Computed values

Crystal; System; Functional; Remark; Hirshfeld moment of Ta [μB]; Net spin moment [μB]
single Ta atom on freestanding pristine monolayer PtSe₂ in the 1T phase; where it lands; r2SCAN+rVV10; the spin state depends on the k-mesh; 0.16; 1